DFT results

crystal, symmetry, system, method, remark, result
HfSi₅N₈, C2/m, -, HSE06 hybrid DFT, -, V/N 11.1 Å^3/atom
KH₂S₃, P1, -, "a learned potential, harmonic, on a structure that the potential relaxed and DFT didn't", -, "lowest zone-center optical phonon frequency (MLIP, imaginary shown as negative) 56 cm⁻¹; MLIP highest zone-center phonon frequency without the non-analytical correction 2659 cm⁻¹; lowest cell-doubling zone-boundary phonon frequency (MLIP, imaginary modes shown as negative) 11 cm⁻¹; largest imaginary phonon frequency from a machine-learning potential (given as negative, 0 if none) 0 cm⁻¹; highest phonon wavenumber calculated with a machine-learning force field 2660 cm⁻¹; average vibrational frequency calculated with a machine-learned force field 508 cm⁻¹"
TlHg₃Hf₄N₂, P3̄m1, -, r2SCAN meta-GGA, -, V/N 17.8 Å^3/atom
Pt₂Ni₃Co, P2/c, -, r2SCAN meta-GGA, -, formation energy per atom -0.07 eV/atom
Th₂Y₂CaSe₈, R3̄m, -, r²SCAN+rVV10, -, rigidity modulus 15 GPa; Young's modulus E 39 GPa
NbIn₄Lu₁₅N₂₀, R3m, (011̄8) facet, r2SCAN meta-GGA, -, surface energy 1.52 J/m²
AlLiSi₂O₆, C2/c, -, r2SCAN meta-GGA, -, net magnetic moment μ 0.00 μB/atom
Hf4C3O2, P-3m1, (0001) surface, r2SCAN meta-GGA, -, surface energy 0.03 J/m²
GaV₄SiC₂, P6̄m2, -, r2SCAN meta-GGA, -, V/N 11.5 Å^3/atom
NbCuO₃, C2/m, -, r²SCAN+rVV10, -, minimum splitting between the top two valence bands near the VBM 0.00 eV; hole effective mass in the lightest direction 9.57 mₑ; maximum eigenvalue of the hole effective-mass tensor 29.72 mₑ; magnitude of the exchange splitting of the valence band edge 0.00 eV; vertical energy spacing from the valence band edge to the next band below 0.32 eV
Al₁₃AsP₁₀Se₃, P3, -, r2SCAN meta-GGA, -, r2SCAN electronic dielectric constant 7.17
EuCu₁₁SiO₁₆P₃, Cm, -, r²SCANh, -, V/N 12.4 Å^3/atom
Ti₄N₅, I4/m, (130) facet, DFT (PBEsol), -, work function 3.91 eV
IrLa₃O₆, P2₁/c, (102) facet, r2SCAN meta-GGA, -, surface energy 1.12 J/m²
Ba3Y2O6, R-3c, -, r2SCAN meta-GGA, -, density 5.79 g/cm3; energy relative to competing phases 25 meV per atom; cohesive energy 6.11 eV/atom
tantalum monoboride, I4₁/amd, slab: large, r2SCAN meta-GGA, −1.45 eV on another face, N adsorption energy (r2SCAN) -2.09 eV
titanyl nitrate, I2₁2₁2₁, (001) facet, r²SCAN+U+rVV10, may be polar, surface energy 0.66 J/m²
CuTiMg, P4/nmm, "(001) facet, slab: large", r2SCAN meta-GGA, -, Cl adsorption energy (r2SCAN) -2.07 eV; OH adsorption energy using the regularized-restored SCAN (r²SCAN) functional -1.49 eV; r2SCAN adsorption energy of Cl relative to that of OH -0.59 eV
Co₂H, Pbcn, -, r2SCAN meta-GGA, -, density 8.51 g/cm3; energy relative to competing phases 65 meV per atom; cohesive energy 3.86 eV/atom; total density of states (TDOS) at E_F 0.50 per eV per atom
Y₂Cd₂O₆H₆Cl₃F, P2₁/m, -, HSE06+D3, -, calculated minimum vertical gap between the valence and conduction bands 4.19 eV; density 4.18 g/cm3
Zr2Ta2In2C3, P-3m1, -, "a learned potential, on slabs that it relaxed and DFT didn't", -, "⟨γ⟩_Wulff (MLIP-relaxed slabs, not DFT-relaxed) 1.20 J/m²; area fraction of the dominant facet family in the Wulff shape (MLIP-relaxed slabs, no DFT relaxation) 54 %; flatness of the equilibrium crystal shape from slabs relaxed with a machine-learning potential rather than DFT 2.12; equilibrium crystal shape (ECS) elongation from MLFF-relaxed slabs without DFT relaxation 1; Wulff shape sphericity (MLIP-relaxed slabs, no DFT relaxation) 0.77"
WAs₂S₂, Pc, -, G0W0 with spin-orbit coupling, -, calculated electronic band gap 1.23 eV
Sn₃InNi₄, Pmmn, -, r2SCAN meta-GGA, -, net magnetic moment μ 0.00 μB/atom
Rh₃Tm₂Ge, R3̄m, -, r2SCAN meta-GGA, 4f moments left out, net magnetic moment μ 0.00 μB/atom